Simulation summary

HSE06 on r2SCAN geometries run on In-Ga-Zn oxide (amorphous, 3:1:2 metal atomic ratio), In atom (bonded to 5 O; 3.79 Å from the defect) at an O vacancy (charge +2; the missing O was bonded to 3 In and 1 Zn; nearest metals Zn at 1.9 Å, In at 1.9 Å, In at 2.6 Å, In at 2.9 Å and In at 3.0 Å) (remark: such values missed their lab check, which had only other elements; a learned potential made the glass) finished: nuclear quadrupole interaction constant C_Q(¹¹⁵In) = -331 MHz
r2SCAN with semicore states run on In-Ga-Zn oxide (amorphous, 2:2:1 metal atomic ratio), In atom (bonded to 6 O at 2.16 to 2.30 Å), defect-free, quenched sample 5 (remark: such values missed their lab check, which had only other elements; a learned potential made the glass) finished: nuclear quadrupole interaction constant C_Q(¹¹⁵In) = -153 MHz
r²SCAN run on amorphous InGaZnO4 of low density (5.24 g/cm³), In atom (with a share of the trapped electrons; neighbours O at 2.19, 2.22, 2.25 and 2.42 Å; nearest metal In at 2.93 Å; 1.65 Å from the defect) at an O vacancy (charge 0; the missing O was bonded to 2 In and 1 Zn; nearest metals In at 1.6 Å, In at 1.7 Å, Zn at 2.2 Å, Ga at 3.2 Å and Zn at 3.3 Å) (remark: such values missed their lab check, which had only other elements; a learned potential made the glass) finished: nuclear quadrupole interaction constant C_Q(¹¹⁵In) = 315 MHz, electric-field-gradient (EFG) asymmetry η = 0.81
r²SCAN run on amorphous oxide of In and Zn in the atomic ratio 2:1, In atom (bonded to 5 O; to 6 O without the defect; 2.64 Å from the defect) at an O vacancy (charge +2; the missing O was bonded to 3 In; nearest metals In at 2.2 Å, In at 2.4 Å, In at 2.6 Å, In at 3.2 Å and Zn at 3.3 Å) (remark: such values missed their lab check, which had only other elements; a learned potential made the glass; the sign means little, as η is near 1) finished: nuclear quadrupole interaction constant C_Q(¹¹⁵In) = -197 MHz, electric-field-gradient (EFG) asymmetry η = 0.92
HSE06 on r2SCAN geometries run on amorphous In-Zn oxide (In:Zn = 1:1), In atom (bonded to 6 O at 2.11 to 2.38 Å), defect-free, quenched sample 3 (remark: such values missed their lab check, which had only other elements; a learned potential made the glass) finished: nuclear quadrupole interaction constant C_Q(¹¹⁵In) = -170 MHz
HSE06 on r2SCAN geometries run on amorphous-phase In2O3, In atom (bonded to 4 O; to 5 O without the defect; 3.42 Å from the defect) at an O vacancy (charge 0; the missing O was bonded to 3 In; nearest metals In at 1.5 Å, In at 2.0 Å, In at 2.3 Å, In at 3.4 Å and In at 3.6 Å) (remark: such values missed their lab check, which had only other elements; a learned potential made the glass; it may ionize in a larger cell) finished: nuclear quadrupole interaction constant C_Q(¹¹⁵In) = 280 MHz
HSE06 on r2SCAN geometries run on amorphous In-Ga-Zn oxide (In:Ga:Zn = 10:1:1), In atom (bonded to 6 O at 2.10 to 2.27 Å), defect-free, quenched sample 4 (remark: such values missed their lab check, which had only other elements; a learned potential made the glass) finished: nuclear quadrupole interaction constant C_Q(¹¹⁵In) = 147 MHz
r²SCAN run on amorphous In-Ga-Zn oxide (In:Ga:Zn = 5:1:3), In atom (bonded to 5 O; 2.94 Å from the defect) at an O vacancy (charge +2; the missing O was bonded to 3 In; nearest metals In at 2.3 Å, In at 2.6 Å, In at 2.6 Å, Zn at 2.9 Å and In at 2.9 Å) (remark: such values missed their lab check, which had only other elements; a learned potential made the glass) finished: nuclear quadrupole interaction constant C_Q(¹¹⁵In) = 261 MHz, electric-field-gradient (EFG) asymmetry η = 0.32
r²SCAN run on In-Ga-Zn oxide (amorphous, 1:1:2 metal atomic ratio), In atom (bonded to 6 O; 2.80 Å from the defect) at interstitial H (charge +1; as a hydroxyl; nearest metals Zn at 2.3 Å, In at 2.6 Å, In at 2.8 Å, Ga at 2.8 Å and Zn at 3.3 Å) (remark: such values missed their lab check, which had only other elements; a learned potential made the glass) finished: nuclear quadrupole interaction constant C_Q(¹¹⁵In) = 297 MHz, electric-field-gradient (EFG) asymmetry η = 0.73
LAK on r2SCAN geometries run on amorphous In-Ga oxide (In:Ga = 1:2), In atom (bonded to 5 O and 1 H; to 5 O without the defect; 2.10 Å from the defect) at an O vacancy holding one H (charge -1; as H on metal; the missing O was bonded to 4 In; nearest metals In at 2.0 Å, In at 2.1 Å, In at 2.2 Å, In at 2.8 Å and Ga at 3.3 Å) (remark: such values missed their lab check, which had only other elements; a learned potential made the glass; metals trap two of the electrons, and in HSE06 such forms are almost never as stable as charge +1) finished: nuclear quadrupole interaction constant C_Q(¹¹⁵In) = -111 MHz
HSE06 on r2SCAN geometries run on amorphous In-Ga-Zn oxide (In:Ga:Zn = 3:1:1), In atom (bonded to 5 O; 3.48 Å from the defect) at an O vacancy holding two H (charge 0; as two H on metals; the missing O was bonded to 1 In and 3 Zn; nearest metals Zn at 1.9 Å, Zn at 2.1 Å, In at 2.1 Å, Zn at 2.8 Å and Zn at 3.3 Å) (remark: such values missed their lab check, which had only other elements; a learned potential made the glass) finished: nuclear quadrupole interaction constant C_Q(¹¹⁵In) = 231 MHz
r²SCAN run on In-Ga-Zn oxide (amorphous, 2:1:1 metal atomic ratio), In atom (bonded to 6 O; 3.15 Å from the defect) at interstitial H (charge +1; as a hydroxyl; nearest metals Ga at 2.4 Å, In at 2.5 Å, Zn at 2.6 Å, In at 2.6 Å and Zn at 3.0 Å) (remark: such values missed their lab check, which had only other elements; a learned potential made the glass) finished: nuclear quadrupole interaction constant C_Q(¹¹⁵In) = 165 MHz, electric-field-gradient (EFG) asymmetry η = 0.61
r²SCAN run on In-Ga-Zn oxide (amorphous, 3:2:1 metal atomic ratio), In atom (bonded to 6 O at 2.03 to 2.61 Å), defect-free, quenched sample 1 (remark: such values missed their lab check, which had only other elements; a learned potential made the glass) finished: nuclear quadrupole interaction constant C_Q(¹¹⁵In) = -349 MHz, electric-field-gradient (EFG) asymmetry η = 0.38
HSE06 on r2SCAN geometries run on amorphous In-Ga-Zn oxide (In:Ga:Zn = 4:1:1), In atom (bonded to 6 O; 3.21 Å from the defect) at an O vacancy holding two H (charge +2; as one H on metal and a hydroxyl; the missing O was bonded to 4 In; nearest metals In at 2.1 Å, In at 2.2 Å, In at 2.3 Å, In at 2.7 Å and In at 3.6 Å) (remark: such values missed their lab check, which had only other elements; a learned potential made the glass; includes a lasting rearrangement of the glass; the sign means little, as η is near 1) finished: nuclear quadrupole interaction constant C_Q(¹¹⁵In) = 170 MHz
r²SCAN run on amorphous oxide of In and Ga in the atomic ratio 1:1, In atom (bonded to 5 O and 1 H; to 6 O without the defect; 2.26 Å from the defect) at an O vacancy holding two H (charge +2; as one H on metal and a hydroxyl; the missing O was bonded to 2 In and 1 Ga; nearest metals Ga at 1.9 Å, In at 2.3 Å, In at 2.3 Å, Ga at 3.6 Å and In at 3.7 Å) (remark: such values missed their lab check, which had only other elements; a learned potential made the glass) finished: nuclear quadrupole interaction constant C_Q(¹¹⁵In) = -105 MHz, electric-field-gradient (EFG) asymmetry η = 0.86
LAK on r2SCAN geometries run on In-Ga-Zn oxide (amorphous, 2:1:3 metal atomic ratio), In atom (bonded to 5 O and 1 H; to 6 O without the defect; 2.25 Å from the defect) at an O vacancy holding two H (charge +2; as one H on metal and a hydroxyl; the missing O was bonded to 1 In and 2 Zn; nearest metals Zn at 1.9 Å, In at 2.2 Å, Zn at 2.4 Å, In at 3.1 Å and Zn at 3.6 Å) (remark: such values missed their lab check, which had only other elements; a learned potential made the glass) finished: nuclear quadrupole interaction constant C_Q(¹¹⁵In) = -303 MHz
HSE06 on r2SCAN geometries run on amorphous In-Zn oxide (In:Zn = 1:2), In atom (with a share of the trapped electrons; neighbours O at 2.17, 2.20, 2.34 and 2.45 Å; nearest metal Zn at 2.68 Å; 2.53 Å from the defect) at interstitial H (charge -1; as a hydroxyl; nearest metals Zn at 2.5 Å, Zn at 2.5 Å, In at 2.5 Å, Zn at 2.6 Å and Zn at 2.8 Å) (remark: such values missed their lab check, which had only other elements; a learned potential made the glass; metals trap two of the electrons, and in HSE06 such forms are almost never as stable as charge +1) finished: nuclear quadrupole interaction constant C_Q(¹¹⁵In) = -403 MHz, electric-field-gradient (EFG) asymmetry η = 0.28
r²SCAN run on amorphous In-Ga oxide (In:Ga = 3:1), In atom (bonded to 5 O; 3.94 Å from the defect) at an O vacancy (charge 0; the missing O was bonded to 3 In and 1 Ga; nearest metals Ga at 1.6 Å, In at 1.9 Å, In at 2.4 Å, In at 2.5 Å and In at 3.7 Å) (remark: such values missed their lab check, which had only other elements; a learned potential made the glass) finished: nuclear quadrupole interaction constant C_Q(¹¹⁵In) = 342 MHz, electric-field-gradient (EFG) asymmetry η = 0.48
r²SCAN run on amorphous oxide of In and Ga in the atomic ratio 2:1, In atom (bonded to 5 O; to 4 O without the defect; 3.53 Å from the defect) at interstitial H (charge -1; as H on metal; nearest metals Ga at 1.5 Å, Ga at 2.6 Å, Ga at 2.9 Å, In at 2.9 Å and In at 3.3 Å) (remark: such values missed their lab check, which had only other elements; a learned potential made the glass; usually not the lowest form at this charge; includes a lasting rearrangement of the glass) finished: nuclear quadrupole interaction constant C_Q(¹¹⁵In) = -270 MHz, electric-field-gradient (EFG) asymmetry η = 0.47